According to HSE06 ΔSCF on r²SCAN+rVV10 geometries, a Si atom (in H2ISi; bonded to 2 H and I, and to F of the surface) of reacted SiH2I2 (split into FH2ISi (with F from the slab, with no bond to the surface) and I (on Si)) on Si(100)-(2×1), with one F on each dimer atom (coverage 0.85 per nm²) (remark: its lab check passed, but had no case like this; other products may be lower) has a Si 2p3/2 core-level binding energy (CLBE, from the surface's pre-adsorption vacuum level, aligned to one measured peak) of 108.01 eV and a Si 2p3/2 binding energy shift relative to the substrate peak of 2.29 eV.

At the RPBE ΔSCF on r²SCAN+rVV10 geometries level, a surface Si atom (bonded to 2 Si and 4 Ti, and to Si of the adsorbate; 0.1 Å above the adsorbate-free surface's top heavy atom; one of 2 alike) beside intact adsorbed SiF2 on bare C54-TiSi2(001) (coverage 0.64 per nm²) (remark: its lab check passed, but had no case like this; the thin slab distorts; the surface is metastable, as it has a lower form; a bond of the surface opens) shows a Si 2p3/2 binding energy (referenced to the Fermi level, calibrated to one measured line) of 99.13 eV and a Si 2p3/2 binding energy shift relative to the substrate peak of 0.06 eV.

According to PBEsol ΔSCF on r²SCAN+rVV10 geometries, a surface Si atom (bonded to O and 2 C, and to O of the adsorbate; 1.7 Å below the adsorbate-free surface's top heavy atom) beside reacted acetylacetone (enol) (turned into C6H11O2 (with CH3 from the slab, on Si)) on a-SiO2 terminated by OSi(CH3)3 (2.1 nm⁻²) and OH (2.1 nm⁻²) (coverage 0.69 per nm²) (remark: its lab check passed, but had no case like this; one small patch, and a learned potential made the glass; the surface is metastable, as it has a lower form; other products may be lower) has a Si 2p3/2 core-level binding energy (CLBE, from the surface's pre-adsorption vacuum level, aligned to one measured peak) of 106.12 eV and a Si 2p3/2 binding energy shift relative to the substrate peak of -2.01 eV.

At the PBEsol ΔSCF on r²SCAN+rVV10 geometries level, a Si atom (bonded to 3 Cl, and to Cu of the surface) of intact adsorbed SiCl3 on pristine Cu(111) (coverage 1.14 per nm²) (remark: its lab check passed, but had no case like this) shows a Si 2p3/2 binding energy (referenced to the Fermi level, calibrated to one measured line) of 101.48 eV.

According to HSE06 ΔSCF on r²SCAN+rVV10 geometries, a Si atom (bonded to N and 3 C; Si-N 1.72 Å, Si-C 1.85 to 1.93 Å) of intact adsorbed SiMe3(NHSiMe3) on bare (001) surface of monoclinic HfO2 (coverage 0.95 per nm²) (remark: its lab check passed, but had no case like this; the surface is metastable, as it has a lower form; at best metastable, as a reacted form is lower; a bond of the surface opens) has a Si 2p3/2 core-level binding energy (CLBE, from the surface's pre-adsorption vacuum level, aligned to one measured peak) of 106.30 eV.

At the RPBE ΔSCF on r²SCAN+rVV10 geometries level, a Si atom (bonded to C and 3 Cl) of intact adsorbed SiMeCl3 on Ir(111), with a quarter layer of O in fcc hollows (2×2) (coverage 0.98 per nm²) (remark: its lab check passed, but had no case like this; at best metastable, as a reacted form is lower) shows a Si 2p3/2 binding energy (referenced to the Fermi level, calibrated to one measured line) of 102.41 eV.

At the r²SCAN ΔSCF on r²SCAN+rVV10 geometries level, a Si atom (bonded to 3 H, and to 3 Mo of the surface) of intact adsorbed SiH3 on pristine Mo(110) (coverage 0.89 per nm²) (remark: its lab check passed, but had no case like this; at best metastable, as a reacted form is lower) shows a Si 2p3/2 binding energy (referenced to the Fermi level, calibrated to one measured line) of 99.68 eV.

At the HSE06 ΔSCF on r²SCAN+rVV10 geometries level, a surface Si atom (bonded to 3 N, and to Cl of the adsorbate; 0.1 Å below the adsorbate-free surface's top heavy atom) beside the adsorbed product of the step SiCl3* → SiCl2* + Cl* (earlier: Si2Cl6 dissociates at its bond to SiCl3; SiCl3 = trichlorosilyl) on bare (0001) β-Si3N4 (coverage 0.67 per nm²) (remark: its lab check passed, but had no case like this; the surface is metastable, as it has a lower form; the product may have lower forms) shows a Si 2p3/2 core-level binding energy (CLBE, from the surface's pre-adsorption vacuum level, aligned to one measured peak) of 106.59 eV and a Si 2p3/2 binding energy shift relative to the substrate peak of -0.22 eV.

According to r²SCAN ΔSCF on r²SCAN+rVV10 geometries, a Si atom (in C3H9Si; bonded to 3 C, and to O of the surface) of reacted SiHMe3 (split into C3H9Si (on O) and OH (with O from the slab, with no bond to the surface)) on bare Cu2O (111) substrate (coverage 0.81 per nm²) (remark: its lab check passed, but had no case like this; another termination may be more stable; the surface is metastable, as it has a lower form; includes a rearrangement of the slab; other products may be lower) has a Si 2p3/2 core-level binding energy (CLBE, from the surface's pre-adsorption vacuum level, aligned to one measured peak) of 106.50 eV.

According to PBEsol ΔSCF on r²SCAN+rVV10 geometries, a Si atom (in C3H9Si; bonded to 3 C, and to 3 Ta of the surface) of reacted SiHMe3 (split into C3H9Si (on Ta) and H (on Ta)) on pristine Ta(110) (coverage 0.81 per nm²) (remark: its lab check passed, but had no case like this; other products may be lower) has a Si 2p3/2 binding energy (referenced to the Fermi level, calibrated to one measured line) of 99.89 eV.

According to r²SCAN ΔSCF on r²SCAN+rVV10 geometries, a Si atom (in C3H9Si; bonded to 3 C, and to C of the surface) of the adsorbed product of the step C-H* + SiMe3(NMe2) → C-SiMe3* + HNMe2 on fully H-terminated diamond(111), one H per top-layer C (coverage 1.14 per nm²) (remark: its lab check passed, but had no case like this; the product may have lower forms) has a Si 2p3/2 core-level binding energy (CLBE, from the surface's pre-adsorption vacuum level, aligned to one measured peak) of 104.48 eV.

At the HSE06 ΔSCF on r²SCAN+rVV10 geometries level, a surface Si atom (bonded to 2 Si and Ge, and to Cl and Ti of the adsorbate; 0.7 Å below the adsorbate-free surface's top heavy atom) beside reacted TiCl4 (split into Cl3Ti (on Ge and Si) and Cl (on Si)) on bare Si0.5Ge0.5(100), with buckled dimers (p(2×2)) (coverage 0.82 per nm²) (remark: its lab check passed, but had no case like this; one random arrangement of the alloy; other products may be lower) shows a Si 2p3/2 core-level binding energy (CLBE, from the surface's pre-adsorption vacuum level, aligned to one measured peak) of 105.11 eV and a Si 2p3/2 binding energy shift relative to the substrate peak of 0.89 eV.